Calculated properties

According to PW6B95-D3(BJ)//ωB97X-D3(BJ), the reactant complex of the gas-phase reaction Ru(dmbd)(CO)2 + SiH3NHSiH3 → RuH(N(SiH3)2)(dmbd)(CO)2 (singlet; second reactant: a molecular model of an imide bridge; surface modeled: silicon nitride; dmbd: 2,3-dimethylbutadiene) (remark: not checked against measurements) has an enthalpy at 298 K relative to the separated reactants of -106.2 kJ/mol.
According to RPBE//rev-vdW-DF2, the reaction SiF3I* → SiF3* + I* on Si-terminated CoSi2(111) (remark: not checked against measurements) has a reaction energy (each species adsorbed separately) of -0.96 eV.
According to ωB97M-V without VV10//ωB97X-D3(BJ), gaseous Hf(NMe2)(OEt) (name: (dimethylamido)(ethoxo)hafnium) (remark: not checked against measurements) has a mean static electronic polarizability of 21.2 Å³.
According to r²SCAN, an extra Cu atom in FSG dielectric (SiOF) (7% F) (q = +1 e, averaged over the simulation cells) (remark: the glass is a bond-switching model) has a Bader charge of Cu (at the transition state of migration) of 0.76 e, a net spin moment (at the transition state of migration) of 0 μB, a distance from Cu to its nearest atom (at the transition state of migration) of 1.99 Å and a strain energy of the glass (at the transition state of migration) of 0.57 eV.
At the r²SCAN+rVV10 level, a vacancy of Mo in free-standing monolayer MoSSe (Janus 2H) (remark: such values missed their lab check) shows a transition level above valence band (+1/0) of 0.01 eV, a transition level below conduction band (+1/0) of 1.65 eV, a transition level relative to the vacuum level (+1/0) of -5.87 eV, a transition level above valence band (0/-1) of 0.94 eV, a transition level below conduction band (0/-1) of 0.73 eV and a transition level relative to the vacuum level (0/-1) of -4.94 eV.
At the HSE06 (relaxed in HSE06) level, a single N-for-O substitution in an amorphous oxide with cation composition In:Ga:Zn = 1:3:2 (O site, d(O–Ga) = 1.86, 1.87, 2.19 Å and d(O–In) = 2.30 Å in the defect-free cell) (remark: a learned potential made the glass; not checked against measurements, and a related check on crystals missed; one site in one model; includes a lasting rearrangement of the glass) shows an effective correlation energy U of -0.71 eV.
At the r²SCAN + T-matrix and Boltzmann transport level, B on In's site in zinc-blende InP in F-43m (neutral) (remark: this method missed its lab check) shows a threshold defect concentration (lowering the lattice thermal conductivity at 300 K by 10%) of 4.3e+18 cm⁻³ and a threshold defect concentration (lowering the lattice thermal conductivity at 300 K by 50%) of 5.7e+19 cm⁻³.
At the TASK on r²SCAN geometries level, ZnO:Ga (P6₃mc) with [Ga] = 5.9×10²⁰ cm⁻³ (1.39% of Zn sites) (neutral dopants on a regular lattice, r2SCAN cell of the dopant-free crystal, SOC off) (remark: not checked against measurements) shows a band velocity relative to the undoped band's (corrected for the array's band folding, at the Fermi surface) of 1, a spectral weight kept by the unfolded band (at the Fermi surface) of 99 %, a share of the band on Ga (at the Fermi surface) of 1.4 % and a share of the band on the replaced atom before doping (at the Fermi surface) of 0.7 %.
At the LAK with a full core hole on r²SCAN geometries level, an O atom (neighbours Zn at 1.97 Å (which has 4 O), In at 2.13 Å (5 O), In at 2.19 Å (5 O), In at 2.22 Å (5 O)) in non-crystalline In–Ga–Zn oxide with [In]:[Ga]:[Zn] = 2:1:1 (defect-free quenched configuration #1, spectral broadening 1 eV, measured ZnO peak used as the energy calibration standard) (remark: not checked against measurements; a learned potential made the glass) shows a peak cross-section of the O K-edge absorption (1st of 2 peaks) of 1.14 Mb and a peak cross-section of the O K-edge absorption (2nd of 2 peaks) of 0.93 Mb.
According to transition-state theory on optB88-vdW//r²SCAN+rVV10, the reaction Hf(NEtMe)4 → HfC12H32N4(H)* (in which the surface's O-H bond parts, with what it took from the surface in brackets; Hf(NEtMe)4 = tetrakis(ethylmethylamido)hafnium) at a full inhibitor layer of (dimethylamino)trimethylsilane (bound by SiMe3(NMe2) + H* → SiC3H9* + C2H7N; 2.5 per nm²), less one molecule per cell, on a-HfO2 slab with 6.7 surface OH per nm² (1.19 nm² supercell, gas pressure 10 Pa) (remark: not checked against measurements; a product has no bond to the surface, and might desorb; crowded by its periodic images; one patch of a glass that a learned potential made; the product can fall back, so it assumes a further step that takes 1 s; with estimated vibrations) has a log10 of the net rate per site in s⁻¹, ignoring competing reactions (150 °C) of -4.7, a log10 of the net rate per site in s⁻¹, ignoring competing reactions (250 °C) of -6.9 and a log10 of the net rate per site in s⁻¹, ignoring competing reactions (350 °C) of -9.0.
At the harmonic transition-state theory on rev-vdW-DF2 level, scission of surface-bound Rh(CH3)(PF3)2 into surface-bound Rh(PF3)2 and CH3 on Rh(211) (remark: this method missed its lab check on barriers) shows a log10 of the forward rate constant in s⁻¹ (200 °C) of 12.1, a log10 of the forward rate constant in s⁻¹ (300 °C) of 12.3, a log10 of the forward rate constant in s⁻¹ (400 °C) of 12.4 and a log10 of the backward rate constant in s⁻¹ (300 °C, per site at unit coverages) of 5.9.
According to PBE0-D3(BJ)//ωB97X-D3(BJ), the gas-phase reaction ZnCl2 + HI → ZnClI + HCl has a reaction enthalpy at 298 K of -26.1 kJ/mol.
At the DD-RSH-CAM level, Hf_Ge in ordered GeSe0.75S0.25 in P-1 (at the 2i position of the ordered alloy, a site surrounded by 1 S and 2 Se atoms at 2.53 Å on average) (remark: a lower state may be missing; a less sure level) shows a zero phonon line (hole capture at charge +1) of 0.78 eV, a relaxation energy (hole capture at charge +1) of 0.22 eV, a mean phonon energy (hole capture at charge +1) of 22 meV, a classical barrier to nonradiative capture (hole capture at charge +1) of 0.37 eV, an emission peak if radiative (hole capture at charge +1) of 0.57 eV and an emission width at 300 K (hole capture at charge +1) of 0.26 eV.
According to HSE06, C_i in α-Al2O3 in R-3c (net spin moment: 0 μB for charge +4, 1 μB for charge +3, metastable defect configuration for charge +4) (remark: the same atoms are lower as another defect; an unsure charge correction; such values missed their lab check) has a relaxation energy (charge +4, from the geometry of charge +3) of 2.08 eV, a Huang Rhys factor (charge +4, from the geometry of charge +3) of 28, an effective phonon energy (charge +4, along the +4/+3 configuration coordinate) of 69 meV, a relaxation energy (charge +3, from the geometry of charge +4) of 2.34 eV, a Huang Rhys factor (charge +3, from the geometry of charge +4) of 29 and an effective phonon energy (charge +3, along the +4/+3 configuration coordinate) of 78 meV.
According to r²SCAN, the molecular N2 interstitial defect in a-InGaZnO4 (charge state 0, molecular N2, neither N atom bonded to a metal) (remark: a learned potential made the glass) has a N-N bond length of 1.093 Å, a highest harmonic wavenumber of the defect's atoms, with the host held of 2409 cm-1 and a mean Bader charge of that N of -0.03 e.
At the scalar-relativistic PBE0 level, a pair of neutral He and In atoms in vacuum (lowest-energy state found, with respect to the isolated atoms) (remark: not checked against measurements) shows an interaction energy (0.7 Å apart) of 83.49 eV, an interaction energy (0.8 Å apart) of 53.83 eV, an interaction energy (0.9 Å apart) of 34.97 eV, an interaction energy (1 Å apart) of 22.82 eV, an interaction energy (1.1 Å apart) of 15.03 eV and an interaction energy (1.2 Å apart) of 10.02 eV.